Within r²SCAN, ordered Ni5Sn0.5Si0.5 in C2/m is found to have a density ρ of 9.062 g cm⁻³, a mean nearest-neighbor separation of 2.454 Å, a lattice constant a of 7.229 Å, a unit-cell edge length b of 7.166 Å, a cell parameter along the c axis of 5.493 Å and an angle β between the conventional lattice vectors a and c of 109.1 °.